Calculated properties

- bare Ru(0001) slab, reaction Ru(tmm)(CO)3 → C7H5O3Ru* + H* (by C-H scission; Ru(tmm)(CO)3 = tricarbonyl(trimethylenemethane)ruthenium) at a full inhibitor layer of methanethiol (bound by MeSH → CH3S* + ½ H2; 6.3 per nm²), simulation cell cross-section 1.57 nm²: r2SCAN+rVV10 (remark: an unconfirmed saddle; the inhibitors move aside, over an unknown barrier) reacting C–H bond distance at the saddle point 1.57 Å, reacting H–Ru bond distance at the saddle point 1.76 Å, reacting C–Ru bond distance at the saddle point 2.05 Å
- bare W(110) slab, reaction Hf(OiPr)4 → C12H27HfO4* + H* (by C-H scission; Hf(OiPr)4 = tetraisopropoxohafnium) at a full inhibitor layer of bis(dimethylamino)dimethylsilane (bound by SiMe2(NMe2)2 → SiC4H12N* + C2H6N*; 1.3 per nm²), simulation cell cross-section 1.48 nm²: r2SCAN+rVV10 (remark: an unconfirmed saddle; the inhibitors move aside, over an unknown barrier) reacting C–H bond distance at the saddle point 1.52 Å, reacting H–W bond distance at the saddle point 2.34 Å, reacting C–W bond distance at the saddle point 2.44 Å